Relaxed structures from a DFT study of interstitial O near the interface of SiO2 on the polar faces of 4H-SiC (model 3)

They can include metastable forms and reference structures, such as a clean host or a free molecule. Learned potentials proposed many of the starting structures, and made any amorphous part.

A periodic cell (C182H16O125Si238, charge -1, net moment 1 μB), relaxed in HSE06:
561
Lattice="10.6704 11.089 0 -11.524 11.089 0 -0.2774 0.1456 26.3739" pbc="T T T"
C 4.12 4.497 0.614
C 3.277 7.484 0.598
C 3.695 15.584 0.611
C 2.851 18.576 0.592
C -0.967 3.016 0.74
C -5.588 9.649 0.687
C 5.511 9.645 0.688
C -3.489 11.881 0.679
C 7.608 11.879 0.68
C -6.493 12.62 0.71
C 4.605 12.614 0.709
C -1.388 14.102 0.73
C -4.387 14.856 0.683
C 6.708 14.854 0.685
C 0.733 16.311 0.746
C 0.04 0.059 0.75
C 1.958 2.188 0.754
C 1.154 5.223 0.754
C -1.802 5.97 0.799
C -4.784 6.712 0.769
C 6.315 6.712 0.766
C 0.335 8.174 0.801
C -2.583 8.982 0.823
C 8.517 8.984 0.814
C -8.683 10.417 0.834
C 2.414 10.411 0.838
C -0.386 11.143 0.755
C 1.535 13.27 0.753
C -2.222 17.06 0.789
C -0.088 19.267 0.792
Si -7.811 13.844 1.249
Si 3.29 13.839 1.246
Si -1.323 1.268 1.286
Si -2.249 4.246 1.332
Si 2.864 5.741 1.278
Si -6.084 7.944 1.31
Si 5.014 7.941 1.313
Si -6.909 10.89 1.292
Si 4.188 10.884 1.292
Si -1.749 12.356 1.284
Si -4.785 13.12 1.32
Si 6.312 13.117 1.32
Si 0.306 14.587 1.341
Si -2.668 15.334 1.319
Si -5.674 16.074 1.311
Si 5.422 16.073 1.312
Si 2.442 16.831 1.272
Si -3.49 18.298 1.346
Si 0.727 3.501 1.351
Si -0.106 6.458 1.377
Si -3.068 7.207 1.359
Si 2.031 8.659 1.384
Si -0.865 9.447 1.419
Si -3.919 10.186 1.376
Si 7.179 10.183 1.375
Si -0.525 17.549 1.366
Si 1.607 19.754 1.377
Si -1.29 20.54 1.409
Si -9.896 11.638 1.626
Si 1.202 11.633 1.629
C 0.746 3.501 3.238
C -2.243 4.239 3.222
C 2.884 5.731 3.184
C -3.081 7.219 3.238
C -6.086 7.946 3.202
C 5.012 7.94 3.205
C -3.929 10.167 3.244
C 7.17 10.163 3.243
C -6.926 10.893 3.201
C 4.171 10.886 3.203
C -1.789 12.367 3.203
C 9.305 12.367 3.205
C -4.792 13.116 3.204
C 6.304 13.11 3.204
C 3.301 13.849 3.168
C -7.802 13.854 3.17
C 0.331 14.587 3.228
C -2.656 15.327 3.207
C -5.658 16.073 3.198
C 5.434 16.07 3.198
C 2.465 16.822 3.178
C -0.513 17.553 3.244
C -3.497 18.313 3.224
C -0.099 6.461 3.255
C 2.042 8.665 3.267
C -0.917 9.428 3.291
C 1.62 19.761 3.26
C -1.34 20.522 3.28
C -9.907 11.637 3.412
C 1.192 11.631 3.417
Si 2.456 4.003 3.841
Si -3.52 5.477 3.844
Si 4.582 6.214 3.839
Si -3.079 13.603 3.838
Si 8.015 13.599 3.844
Si -6.088 14.348 3.825
Si 5.014 14.345 3.823
Si 2.041 15.092 3.829
Si -3.927 16.571 3.824
Si 4.162 17.309 3.835
Si 0.313 1.795 3.914
Si -0.533 4.739 3.869
Si 1.608 6.944 3.88
Si -1.37 7.698 3.887
Si -4.373 8.437 3.853
Si 6.728 8.431 3.851
Si -7.35 9.176 3.866
Si 3.745 9.166 3.869
Si -2.215 10.655 3.878
Si 8.884 10.654 3.877
Si -5.221 11.392 3.853
Si 5.877 11.386 3.852
Si -8.179 12.142 3.893
Si 2.922 12.136 3.891
Si -0.11 12.884 3.909
Si -0.943 15.829 3.852
Si 1.193 18.038 3.869
Si -1.784 18.792 3.871
Si 0.348 20.981 3.946
Si 0.771 9.884 3.955
C 2.453 4 5.739
C -3.52 5.479 5.736
C 4.587 6.209 5.733
C -4.375 8.435 5.742
C 6.729 8.424 5.741
C -5.22 11.391 5.741
C 5.877 11.38 5.741
C -3.078 13.608 5.733
C 8.011 13.601 5.738
C 5.022 14.346 5.719
C -6.083 14.353 5.721
C 2.052 15.091 5.728
C -0.919 15.834 5.738
C -3.898 16.577 5.707
C 4.167 17.312 5.727
C 0.32 1.785 5.788
C -0.531 4.744 5.757
C 1.604 6.949 5.765
C -1.38 7.699 5.772
C -7.35 9.184 5.758
C 3.743 9.168 5.76
C 0.766 9.898 5.824
C 8.873 10.647 5.764
C -2.225 10.652 5.765
C -8.196 12.14 5.771
C 2.908 12.132 5.773
C -0.097 12.879 5.785
C 1.202 18.047 5.757
C -1.776 18.795 5.753
C 0.345 20.996 5.814
Si -2.619 15.338 6.34
Si -5.615 16.085 6.289
Si 5.442 16.075 6.35
Si 0.742 3.512 6.396
Si -2.234 4.244 6.363
Si 2.879 5.717 6.392
Si -0.102 6.466 6.396
Si -3.092 7.206 6.37
Si -6.08 7.944 6.372
Si 5.015 7.926 6.375
Si -9.046 8.678 6.41
Si 2.046 8.657 6.421
Si -0.953 9.416 6.417
Si 7.161 10.146 6.371
Si -3.939 10.155 6.371
Si -6.923 10.91 6.391
Si 4.175 10.887 6.385
Si -9.91 11.646 6.41
Si 1.19 11.639 6.407
Si -1.803 12.377 6.383
Si 9.289 12.375 6.389
Si -4.801 13.121 6.351
Si 6.3 13.109 6.351
Si -7.789 13.868 6.384
Si 3.325 13.861 6.369
Si 0.353 14.604 6.38
Si 2.473 16.813 6.373
Si -0.5 17.561 6.379
Si -3.481 18.305 6.352
Si -1.365 20.512 6.41
C -5.285 16.183 8.11
C -2.245 4.252 8.241
C -3.099 7.211 8.249
C -4.794 13.129 8.227
C 6.292 13.106 8.231
C -7.855 13.813 8.248
C 3.322 13.856 8.247
C -2.524 15.334 8.212
C 5.433 16.077 8.233
C -3.406 18.359 8.225
C 0.718 3.504 8.276
C 2.789 5.737 8.262
C -0.13 6.481 8.283
C -6.088 7.941 8.258
C 5.024 7.913 8.258
C -9.049 8.683 8.296
C 2.037 8.665 8.308
C -0.953 9.419 8.303
C -3.941 10.149 8.256
C 7.159 10.139 8.254
C -6.931 10.905 8.271
C 4.164 10.882 8.264
C -9.935 11.632 8.3
C 1.186 11.639 8.298
C -1.796 12.369 8.255
C 9.279 12.36 8.261
C 0.382 14.597 8.267
C 2.471 16.816 8.261
C -0.478 17.574 8.268
C -1.352 20.526 8.296
Si -4.2 14.83 8.793
Si 6.72 14.843 8.833
Si -5.082 17.895 8.829
Si 1.99 2.268 8.933
Si -0.977 2.998 8.867
Si 1.119 5.23 8.928
Si -1.826 5.985 8.881
Si -4.796 6.717 8.863
Si 3.304 7.407 8.926
Si 0.323 8.191 8.95
Si -2.658 8.919 8.915
Si 5.446 9.645 8.879
Si -5.657 9.668 8.883
Si -8.638 10.411 8.918
Si 2.456 10.39 8.918
Si -0.53 11.142 8.926
Si 10.561 11.149 8.932
Si -3.513 11.88 8.856
Si 7.577 11.867 8.858
Si 4.581 12.616 8.868
Si -6.533 12.653 8.873
Si 1.637 13.364 8.915
Si -1.316 14.083 8.865
Si 3.73 15.576 8.882
Si 0.776 16.329 8.906
Si -2.176 17.082 8.864
Si 2.884 18.534 8.918
Si -0.08 19.295 8.938
Si -3.04 20.04 8.912
Si 3.691 4.363 9.096
O -6.278 15.919 9.062
C -3.951 3.753 10.696
C -4.796 6.718 10.74
C -3.528 11.862 10.724
C 7.562 11.852 10.728
C -1.368 14.081 10.742
C -4.354 14.846 10.652
C -2.199 17.074 10.747
C -5.2 17.805 10.701
C 1.996 2.257 10.845
C -0.976 2.987 10.751
C 1.113 5.246 10.832
C -1.81 5.987 10.766
C 3.281 7.409 10.844
C -2.653 8.907 10.829
C 5.432 9.641 10.761
C -5.664 9.656 10.768
C -8.653 10.406 10.814
C 2.448 10.399 10.811
C 10.536 11.144 10.843
C -0.547 11.155 10.836
C -6.555 12.638 10.761
C 4.559 12.617 10.75
C 1.619 13.374 10.823
C 3.711 15.576 10.775
C 0.75 16.33 10.805
C 2.865 18.523 10.828
C -3.072 19.992 10.823
C 0.322 8.209 10.87
C -0.093 19.3 10.859
C 3.961 4.44 10.952
Si -5.74 16.052 11.171
Si -2.234 4.247 11.305
Si -5.234 4.987 11.296
Si -4.814 13.124 11.253
Si 6.284 13.106 11.273
Si -2.648 15.338 11.286
Si 0.708 3.509 11.417
Si -3.094 7.163 11.43
Si -6.085 7.924 11.383
Si 5.018 7.901 11.367
Si -3.951 10.145 11.377
Si 7.145 10.131 11.373
Si -6.938 10.9 11.387
Si 4.165 10.884 11.383
Si -9.946 11.631 11.449
Si 1.174 11.646 11.431
Si -1.864 12.387 11.415
Si 9.222 12.377 11.42
Si 0.312 14.605 11.402
Si -3.509 18.239 11.414
Si -0.127 6.485 11.472
Si -9.054 8.698 11.489
Si 2.04 8.688 11.492
Si -0.958 9.441 11.51
Si -7.831 13.826 11.543
Si 3.33 13.865 11.462
Si 2.441 16.792 11.468
Si -0.515 17.568 11.451
Si -1.387 20.521 11.509
Si 2.785 5.705 11.555
C -5.69 16.075 13.036
C -2.201 4.26 13.129
C -4.821 13.094 13.063
C 6.277 13.087 13.081
C -2.622 15.351 13.106
C 5.417 16.08 13.11
C 5.021 7.875 13.244
C 7.13 10.108 13.247
C 0.689 3.519 13.303
C -6.08 7.887 13.257
C -3.968 10.119 13.251
C -6.919 10.887 13.275
C 4.183 10.882 13.268
C -9.936 11.671 13.336
C 1.171 11.684 13.314
C -1.925 12.402 13.341
C 9.166 12.39 13.346
C 0.276 14.614 13.282
C -3.507 18.194 13.335
C -0.087 6.501 13.394
C -3.088 7.113 13.355
C -9.026 8.725 13.427
C 2.069 8.726 13.433
C 3.361 13.873 13.442
C 2.43 16.769 13.429
C -0.496 17.581 13.371
C 2.825 5.692 13.5
C -0.956 9.47 13.472
C -7.753 13.851 13.502
C -1.383 20.545 13.47
Si 0.219 1.794 13.841
Si -2.828 2.658 13.845
Si 4.628 6.127 13.833
Si 6.731 8.347 13.815
Si -4.369 8.361 13.829
Si -5.21 11.436 13.753
Si 5.89 11.421 13.758
Si -0.198 12.893 13.826
Si -3.26 13.758 13.831
Si -5.893 14.404 13.845
Si -4.018 16.356 13.815
Si -0.598 4.77 13.891
Si -3.574 5.27 13.866
Si 3.851 9.155 13.947
Si -8.181 12.1 13.944
Si 2.926 12.114 13.907
Si 5.212 14.393 13.872
Si -1.022 15.856 13.871
Si 4.197 17.233 13.852
Si -1.406 7.696 14.012
Si -7.251 9.166 13.955
Si -2.331 10.674 13.984
Si 8.764 10.659 13.983
Si 1.954 15.007 14.028
Si 1.213 18.089 14.028
Si -1.826 18.768 13.996
Si 2.364 3.911 14.069
Si 1.617 7.015 14.066
Si -10.31 9.987 14.069
Si 0.795 10.003 14.06
C -3.949 3.733 15.088
C -4.386 14.842 15.055
O 4.894 5.923 15.444
O 6.713 8.254 15.442
O 6.019 11.643 15.375
O -5.08 11.664 15.37
O -0.342 12.963 15.439
O 0.054 1.856 15.453
O -0.89 4.849 15.527
O -6.251 5.943 15.465
H -1.44 7.676 15.495
O -4.397 8.261 15.454
O 2.987 11.932 15.531
O -1.318 15.928 15.506
H -1.847 18.734 15.478
O -6.877 9.138 15.588
O 4.23 9.126 15.579
O -2.65 10.69 15.619
O 8.45 10.672 15.619
O -8.126 11.892 15.563
O 2.01 3.619 15.696
O 1.689 7.241 15.705
O -10.119 10.224 15.721
O 0.996 10.261 15.706
O 1.616 14.731 15.661
O 1.329 18.287 15.669
H -4.392 14.854 16.139
H -3.946 3.726 16.172
Si -3.999 11.112 16.432
Si 7.104 11.093 16.434
Si 0.97 2.629 16.524
Si -5.551 8.747 16.475
Si 5.558 8.732 16.465
Si 0.579 13.745 16.501
Si -9.168 11.236 16.603
Si 1.957 11.267 16.582
Si 4.721 6.038 17.033
Si -0.587 4.883 17.11
Si -1.015 15.978 17.088
Si 4.279 17.142 17.058
Si 1.849 6.758 17.237
Si 1.427 17.853 17.222
O 6.297 9.939 17.257
O -4.809 9.959 17.256
O -9.868 12.514 17.339
O 1.27 12.549 17.323
O 3.182 5.893 17.433
O -0.044 3.411 17.513
O 0.612 5.829 17.541
O -5.879 7.534 17.491
O 5.235 7.516 17.478
O -3.625 12.288 17.456
O 7.478 12.272 17.456
O -0.43 14.525 17.496
O 0.159 16.962 17.501
O 2.746 16.982 17.484
O -8.415 10.523 17.828
O 2.7 10.539 17.807
O -6.033 15.934 17.783
O 5.069 15.951 17.789
O -1.769 5.513 18.029
O -2.198 16.583 18.022
O 1.831 7.832 18.446
O 1.387 18.941 18.42
Si 7.173 12.746 18.944
Si -3.925 12.748 18.95
O -4.493 14.258 19.003
O 6.604 14.256 18.982
Si -5.804 15.183 19.19
Si 5.3 15.187 19.189
Si -1.47 6.282 19.449
O -0.584 7.656 19.44
Si -8.529 10.529 19.438
Si 2.578 10.536 19.418
Si -1.902 17.357 19.442
O -1.016 18.731 19.44
O -7.058 14.257 19.627
O 4.045 14.264 19.627
Si 0.915 8.219 19.735
O -4.996 11.766 19.68
O 6.101 11.768 19.678
Si 0.483 19.3 19.728
O 1.162 9.829 19.841
O -2.531 12.678 19.772
O 8.565 12.683 19.771
O -7.269 9.621 19.924
O 3.833 9.625 19.912
O -9.943 9.82 19.862
O -2.919 6.7 20.006
O -3.354 17.776 19.991
O -8.468 12.027 20.072
O 2.637 12.032 20.057
O -5.094 5.211 20.324
O -5.54 16.306 20.319
O -0.691 5.186 20.368
O -1.125 16.263 20.365
O -5.226 7.861 20.514
O 5.871 7.866 20.506
Si -4.321 6.551 20.781
Si -7.678 13.268 20.761
Si 3.421 13.271 20.754
Si -4.754 17.641 20.771
Si -6.321 8.934 21.037
Si 4.775 8.938 21.03
O 1.355 7.634 21.191
O 0.939 18.701 21.174
Si -5.244 11.688 21.29
Si 5.853 11.69 21.287
Si -2.466 12.756 21.378
Si 8.628 12.767 21.377
O -5.508 10.157 21.74
O 5.586 10.16 21.736
O -6.497 12.626 21.665
O 4.599 12.629 21.662
O 2.501 14.143 21.749
O -1.662 3.17 21.809
Si -0.738 4.486 21.82
O -8.592 14.147 21.755
O -2.077 14.244 21.814
Si -1.166 15.568 21.82
O -7.283 8.136 22.047
O 3.812 8.14 22.04
O -1.408 11.717 22.003
O 9.691 11.734 22.004
O -3.921 12.323 21.969
O 7.175 12.328 21.967
O 2.794 5.707 22.098
O 2.378 16.79 22.101
Si 2.473 7.284 22.309
O -4.411 17.464 22.346
Si 2.049 18.365 22.305
O 0.703 4.144 22.433
O -3.982 6.37 22.356
O 0.278 15.239 22.434
Si 2.302 4.259 22.626
Si 1.878 15.344 22.625
O -1.46 5.529 22.797
O -1.895 16.605 22.796
O -2.328 9.62 23.28
O 8.766 9.633 23.273
Si -2.849 5.983 23.43
Si -3.281 17.077 23.424
Si -1.592 11.051 23.456
Si 9.505 11.063 23.454
O 2.033 7.6 23.871
O 1.605 18.687 23.865
O -0.123 11.046 24.124
O -11.22 11.055 24.122
O 2.706 4.193 24.207
O 2.285 15.275 24.206
O -2.439 7.265 24.301
O -2.857 18.363 24.283
Si -3.025 8.733 24.439
Si -3.45 19.828 24.429
O -3.349 4.91 24.498
O -4.631 8.636 24.538
O 6.469 8.629 24.535
O -2.505 11.904 24.467
O 8.593 11.915 24.467
O -3.796 16.019 24.498
O -6.259 15.193 24.626
O 4.847 15.207 24.623
O -7.121 9.104 24.696
O 3.979 9.1 24.699
O -5.144 11.113 24.685
O 5.959 11.104 24.685
O -4.364 13.526 24.673
O 6.715 13.517 24.677
O 4.082 6.396 24.77
O 3.652 17.486 24.767
Si 3.913 4.815 25.122
Si -7.917 7.728 25.06
Si 3.181 7.725 25.066
Si 3.489 15.905 25.118
Si -5.705 9.679 25.21
Si 5.396 9.672 25.211
Si -3.932 12.084 25.203
Si 7.164 12.081 25.205
Si -4.775 14.965 25.208
Si 6.326 14.962 25.21
Si -10.698 11.496 25.576
Si 0.4 11.485 25.579
O 1.367 1.976 25.727
O 0.946 13.052 25.727
O -2.537 9.408 25.812
O 8.56 9.415 25.803
O -9.35 10.565 25.8
O 1.746 10.551 25.804
H -1.209 3.185 26.017
H 0.823 5.36 26.031
H -5.042 6.859 26.049
H 6.051 6.859 26.046
H -6.764 12.749 25.987
H 4.335 12.741 25.985
H -1.627 14.265 26.007
H 0.406 16.447 26.023
H -2.051 6.134 26.085
H 0.058 8.333 26.078
H -2.468 17.225 26.074
H -0.364 19.428 26.069
